Calculated properties

DD-PBE0 on HSE06 geometries run on m-hafnium dioxide, (F(O)–Nb(Hf)) defect complex, charge 0, spin 1, on the O site with 3 Hf at a mean 2.08 Å, about C1 symmetry, nucleus: O with 3 Hf at 2.12 to 2.24 Å and 1 Nb at 2.21 Å, 2.21 Å from the atom with the most spin finished: isotropic part of the ¹⁷O hyperfine tensor = 0.25 MHz, anisotropic ¹⁷O hyperfine coupling constant b (A∥ = a + 2b) = -2.28 MHz, electric quadrupole interaction constant eQV_zz/h of O-17 = -0.73 MHz, local spin population from Voronoi analysis = 0.062 electrons
DD-PBE0 on HSE06 geometries run on HfZrO4 [Pc], Sc on Hf's site next to Ta on Hf's site, polar orthorhombic phase, Hf and Zr in alternate (001) planes, charge -1, spin 1/2, about C1 symmetry, nucleus: Ta with 7 O at 2.04 to 2.28 Å, part of the defect and with the most spin (remark: transition-metal guests' couplings missed their lab check; the orbital term is left out, and may be large; the isotropic part lacks core polarization) finished: ¹⁸¹Ta anisotropic hyperfine parameter b (A∥ = a + 2b) = -75.2 MHz
LAK on r2SCAN geometries run on non-crystalline Ga-Zn oxide of metal composition Ga:Zn = 1:2, Zn atom (bonded to 4 O; 3.57 Å from the defect) at an O vacancy (charge 0; the missing O was bonded to 1 Ga and 2 Zn; nearest metals Zn at 1.3 Å, Ga at 1.6 Å, Zn at 1.7 Å, Zn at 3.4 Å and Ga at 3.5 Å) (remark: such values missed their lab check; a learned potential made the glass) finished: ⁶⁷Zn quadrupole coupling constant (C_Q) = 33.5 MHz
TASK on r2SCAN+rVV10 geometries run on polar orthorhombic Hf0.5Zr0.5O2(111) thin film (space group Pca2_1) with iridium (111) top and bottom electrodes shorted together, 6 cation planes thick, ordered alloy, fcc Ir strained to fit the film, abrupt single-domain model, polarization counted from cubic fluorite, with 1/2 H added for each outermost cation at its top interface, at the top electrode (remark: the same calculation in r2SCAN+rVV10 missed its lab check; includes any change in the interface's bonding) finished: electron barrier change ΔΦn upon polarization switching (away from the electrode minus toward it) = 0.23 eV
r2SCAN+rVV10//rev-vdW-DF2 run on dissociation of adsorbed Mo(PF3)6 into adsorbed Mo(PF3)5 and PF3 on the Si-terminated (112) surface of tetragonal MoSi2 carrying 2.4 Cl atoms per nm², slab cell with a surface area of 1.65 nm² (remark: the same calculation in rev-vdW-DF2 missed its lab check on clean surfaces' barriers) finished: intrinsic activation energy of the surface step, from the adsorbed reactant = 1.73 eV, transition-state energy relative to the gas-phase reactant = 0.99 eV, ΔΔE_TS (covered − clean, each vs. gas phase) = 0.16 eV
HSE06 on r2SCAN geometries run on InGaZnO4 in a low-density amorphous state at 5.24 g/cm³, O atom (bonded to 1 In and 2 Ga; 3.28 Å from the defect) at an O vacancy with one H 2.3 Å away (charge +1; as H on metal; the missing O was bonded to 1 In, 1 Ga and 1 Zn; the metals nearest to the vacant site are In at 2.1 Å, Zn at 2.4 Å, Ga at 3.3 Å, In at 3.5 Å and Zn at 3.7 Å) (remark: such values missed their lab check; a learned potential made the glass; includes a lasting rearrangement of the glass) finished: ¹⁷O C_Q = 6.30 MHz
rev-vdW-DF2 run on AlH(CH3)2* dissociating into Al(CH3)2* and H* on Al/Ni-terminated NiAl (110) precovered with 2.4 1-dimethylamino-2-propoxide per square nanometre, 1.64 nm² cell, dmap: 1-dimethylamino-2-propoxide (remark: this method missed its lab check on clean surfaces' barriers; the layer has a lower arrangement that the search missed; only an estimate, as no saddle converged; it binds differently on the clean surface; the clean surface's cell may differ in width; the top lies below the separated reactants or products) finished: ΔΔE_TS (covered − clean, each vs. gas phase) = -0.04 eV
HISS run on β-gallia [C2/m, no. 12], (N(O)–V(Ga)) defect complex, Ga site: 4-fold O coordination, mean distance 1.84 Å, O site: 3-fold Ga coordination, mean distance 1.91 Å, net moment 1 μB (q = +3) and 0 μB (q = +2), metastable geometry for q = +2 (remark: one charge is never the lowest (negative U); the same atoms are lower as another defect; it has rearranged away from the named sites; the host also self-traps holes; such barriers missed their lab check, and real ones can be far lower) finished: classical activation energy for hole capture at charge +2, from the CC diagram = 0.05 eV, Marcus barrier for hole capture in charge state +2 = 0.03 eV
RPBE run on diffusion of the interstitial O along the coincidence interface of RuAl(110) with Ti-terminated TiN(111), 13:21 surface unit cells, twist angle 11.3°, in-plane strain in TiN of 1.7% and -1.2% (remark: the same calculation in r2SCAN missed its lab check; an idealized interface) finished: migration energy barrier in the [001] direction = 1.48 eV, migration energy barrier in the [1-10] direction = 1.62 eV, lowest activation energy for migration along the boundary minus that in the bulk = 0.23 eV, migration barrier in the easiest direction minus the bulk's, plus the segregation energy = -2.05 eV
r2SCAN ΔSCF on r2SCAN+rVV10 geometries run on OH-terminated amorphous SiO2 (4.1 OH nm⁻²), N atom (in C12H33HfN4; bonded to 2 C and Hf; one of 3 alike) of reacted Hf(NEtMe)4 (turned into C12H33HfN4 (with H from the slab, on O)), areal coverage of 0.69 per square nanometer (remark: not checked against measurements; one small patch, and a learned potential made the glass; the surface is metastable, as it has a lower form; other products may be lower) finished: initial-state contribution to the N 1s core-level shift relative to N bonded to 2 C and Hf in gas-phase Hf(NEtMe)4 = -0.08 eV
RPBE//r2SCAN+rVV10 run on fluorinated rutile GeO2(110), with 5.6 terminal F and 5.6 bridging F per nm², etch step *GeF + HCl(g) → *GeF-Cl + H (on 1 O) (HCl splitting its H-Cl bond), 1.07 nm² cell (remark: not checked against measurements; other bonds change too; sensitive to the slab's thickness) finished: energy barrier from the adsorbed reactants to the transition state = 2.43 eV, barrier height relative to the separated reactants = 2.46 eV, reverse barrier = 0.93 eV
r2SCAN on r2SCAN+rVV10 geometries run on Zn2SiO4 in the amorphous state, reaction Si-O + HCl → Si-Cl + H-O of one molecule with one Si-O bond, for cleavage of one typical Si–O bond of length 1.65 Å, Si center bound to 4 O, departing O bound to 1 Si and 2 Zn, angles at O of 117° and 134° to the bond (remark: the same calculation in r2SCAN+rVV10 missed its lab check on reaction energies; a learned potential made the glass; other bonds change too; the search is unsure in glasses with a metal; the molecule splits at another bond first; the attacked bond doesn't fully break) finished: product-state energy with the free molecule plus empty glass as the zero of energy (negative = more stable) = 2.62 eV
LAK on r2SCAN geometries run on amorphous oxide with a metal composition of In:Ga:Zn = 4:1:1, nearest metal to an H on metal at an O vacancy holding one H (charge -1; with two electrons trapped on metals) (remark: such values missed their lab check, which had only other elements; a learned potential made the glass; most sites may ionize in a larger cell; some sites aren't minima in HSE06; some sites include a lasting rearrangement of the glass; most sites are probably less stable than at charge +1) finished: unsigned ¹¹⁵In QCC (C_Q), avg. of 13 In sites = 269 MHz, smallest absolute ¹¹⁵In quadrupole coupling constant C_Q among 13 sites where the atom is In = 88 MHz, maximum magnitude of the ¹¹⁵In quadrupolar coupling constant C_Q over 13 In sites = 453 MHz, spread (1 s.d.) in the absolute value of the nuclear quadrupole coupling constant C_Q of ¹¹⁵In among 13 sites where the atom is indium = 114 MHz, size of the quadrupole coupling C_Q of ¹¹⁵In, mean over the 4 sites where it's bonded to 4 O and 1 H = 296 MHz, size of the quadrupole coupling C_Q of ¹¹⁵In, mean over the 8 sites where it's bonded to 5 O and 1 H = 241 MHz
DFT (PBEsol) run on metallic rhodium (Rh) [Fm-3m, no. 225], kink in the A step (close-packed, with a square microfacet) on the (111) surface, modeled as a stepped and kinked (15 13 23) surface, not reconstructed, inter-kink distance = 12.0 Å, terrace width = 8.7 Å finished: relaxation-induced lowering of the kink energy εk = 61 meV, additional missing neighbours per kink compared with the unkinked step (within 3.20 Å) = 1
LAK on r2SCAN geometries run on amorphous oxide with a metal composition of In:Ga:Zn = 1:2:1, O atom (bonded to 2 Ga and 1 Zn; 3.36 Å from the defect) at an O vacancy holding one H (charge -1; as H on metal; the missing O was bonded to 1 In, 1 Ga and 1 Zn; nearest metals Ga at 1.6 Å, Zn at 1.7 Å, In at 2.5 Å, Zn at 3.2 Å and Ga at 3.2 Å) (remark: such values missed their lab check; a learned potential made the glass; metals trap two of the electrons, and in HSE06 such forms are almost never as stable as charge +1) finished: ¹⁷O C_Q = 6.09 MHz
PBEsol ΔSCF on r2SCAN geometries run on TiN(001)/HfO2(010)/TiN(001) heterostructure with HfO2 in the monoclinic phase, N atom (bonded to 6 Ti at 2.08 to 2.23 Å; 3.0 Å from the defect's centre; 2.1 Å into the electrode from the electrode's other outer plane) at O on N's site (4.2 Å into the electrode from the electrode's outer plane) in a stack (remark: atoms' shifts narrowly missed their lab check; one small model of the interface; the stack has a lower, rebuilt form) finished: Fermi-level-referenced N 1s binding energy (calibrated with one measured line) = 397.38 eV, N 1s core-level shift relative to the mean binding energy inside the defect-free electrode = 0.12 eV, N 1s initial-state shift with respect to the average binding energy in the electrode interior of the defect-free stack = 0.08 eV, screening contribution to the N 1s binding-energy shift, referenced to the average inside the electrode of the defect-free stack = 0.04 eV